First-principles data

[r2SCAN+rVV10] PbTe (P6_3/mmc, #194): formation energy = -0.4 eV per atom; vs measured: PbTe (B1, Fm-3m): formation enthalpy -73.2 kJ/mol (298 K)
[G0W0@r2SCAN] ordered Hg0.75Zn0.25S (P-43m, #215): calculated excess of the least direct gap over the band gap by G0W0, before the exciton = 0.00 eV